Crystal  Symmetry  Case  Theory  Remark  Result
CaAg2  Imma  Y substituting for Ca, 1 in 8  mBEEF  doubtful: it includes the strain energy of another functional's geometry  ΔE_sub 0.06 eV
Fe3CoPtNi  Amm2  -  DFT (PBEsol)  -  cell volume per atom 11.7 Å^3/atom
LiC2HO2(010) surface  P-1, no. 2  9.4 Å film  PET-OMAD-S (machine-learned potential)  -  surface energy 0.31 J/m2
Au2Sn2Sb  Cmc2_1, no. 36  -  PET-OMAD-S (machine-learned potential)  -  formation energy from the elements -0.06 eV/atom
hafnium diselenide  R-3m, no. 166  -  DFT-LDA  -  formation energy from the elements -1.31 eV/atom
tungsten diarsenide  C2/m, no. 12  -  DFT-LDA  -  average DOS within approximately ±0.4 eV of the Fermi level 0.409 states/eV per atom
rutile-type iridium dioxide  -  Lu-for-Ir substitution, 1 in 8  DFT (PBEsol)  -  ΔE_sub -5.65 eV
Sc3Hf3MnBi2  P-62m, no. 189  neutral Bi vacancy, 27-atom cell, from the pure elements  r2SCAN meta-GGA  doubtful: it includes the strain energy of another functional's geometry  formation enthalpy 3.24 eV
RbGeVCl6(11-20) surface  P312, no. 149  9.8 Å film  r2SCAN meta-GGA  doubtful: the cell isn't fully relaxed  largest single-site spin moment (m_max) 1.819 μB
stannic oxide(100) surface  Pnma, no. 62  9.2 Å film  r2SCAN meta-GGA  -  surface energy 0.95 J/m2
BaZn(10-10) surface  P6_3/mmc, no. 194  12.0 Å film  r2SCAN meta-GGA  -  mean nearest-neighbour distance 2.986 Å; slab thickness between the outermost nuclei 10.52 Å; smallest interatomic separation 2.565 Å
Hg2STe(110) surface  I-42d, no. 122  8.8 Å film  mBEEF  doubtful: it includes the strain energy of another functional's geometry  surface energy 0.11 J/m2
Hf2GaN  R-3m, no. 166  -  DFT (PBEsol)  -  bulk modulus 167 GPa
VMnGa  I4mm, no. 107  neutral antisite vanadium on the Ga sublattice, 27-atom cell  DFT-LDA  -  average DOS within approximately ±0.4 eV of the Fermi level 0.786 states/eV per atom
AgCuAl2S4(100) surface  I-42m, no. 121  8.0 Å film  DFT (PBEsol)  -  electron affinity χ 5.07 eV
HfV2O6(110) surface  C2/m, no. 12  6.5 Å film  r2SCAN meta-GGA  -  surface energy 0.70 J/m2
Ca4Bi2AsPO12  Cm, no. 8  -  DFT (PBEsol)  -  shear modulus (VRH average) 31.73 GPa; modulus of elasticity (Hill average) 82.76 GPa; maximum zone-centre phonon frequency ω_max of the modelled cell 996.5 1/cm; enthalpy of mixing ΔH_mix from the Cmc21 end members Ca2BiAsO6 and Ca2BiPO6 1.073 meV atom⁻¹; isotropic Poisson ratio (VRH) 0.304; longitudinal wave velocity of the polycrystalline aggregate 4.702 km s⁻¹
YIr4Ge6  I-42m, no. 121  -  rev-vdW-DF2  -  average DOS within approximately ±0.4 eV of the Fermi level 0.314 states/eV per atom
Cu3AuIn5Sn3  Cm, no. 8  -  r2SCAN meta-GGA  -  mass per unit volume 8.296 g/cm³; mean nearest-neighbour distance 2.754 Å; lattice parameter along the a axis 9.053 Å; lattice constant b 9.065 Å; lattice parameter c 7.859 Å; cell angle beta (conventional cell) 125.1 deg
Sn4SbAs2  I-42m  In substituting for Sb, 1 in 5  r2SCAN meta-GGA  -  lattice parameter along the a axis 5.778 Å; lattice parameter c 12.77 Å; average nearest-neighbor distance at the 4-coordinate dopant site 2.955 Å; volume change per atom -0.311 %
Zn2Cl3Br  Pmm2, no. 25  -  rVV10  -  computed maximum bandgap in the neighbourhood of the Fermi energy 2.547 eV; computed occupied-unoccupied gap 2.547 eV
YAl3O6  -  thin (100)-oriented layer, about 10 Å thick (on the ordered crystal's own axes), with Sc for the outermost Al  r2SCAN meta-GGA  -  ionization energy 2.62 eV
La2Zn5Al3  P-4m2, no. 115  neutral Al vacancy (4-fold site), 40-atom cell, from the pure elements  r2SCAN meta-GGA  -  formation enthalpy 1.40 eV
KCr3S5  C2/m  -  r2SCAN+rVV10  not the ground state  largest single-site spin moment (m_max) 2.911 μB